| crystal | symmetry | theory | electron band mass [mₑ] |
|---|---|---|---|
| Cs$_3$RbNa$_2$As$_2$ | P3m1 | PBEsol | 0.13 |